Calculated properties

SnInNi6Sc8 [P2/m] was studied in MACE-MPA-0 (machine-learned potential) (remark: doubtful: the cell and its end members may not have kept one structure), where its enthalpy of mixing ΔH_mix from the R-3m end members Sc4Ni3In and Sc4Ni3Sn equals -0.210 meV/atom.